Simulation summary

LDA gives monoclinic Sc₂S₃ (scandium sesquisulfide) (P2₁/m, No. 11) (remark: doubtful: it includes the strain energy of another functional's geometry) a formation energy of -2.02 eV/atom. In the lab, Sc2S3 (Fddd) shows a formation enthalpy of -1171.5 kJ/mol, or -2.4284 eV/atom (298 K).

PBEsol predicts that Li3SbSe3S (Cm) has a formation energy of -0.76 eV/atom.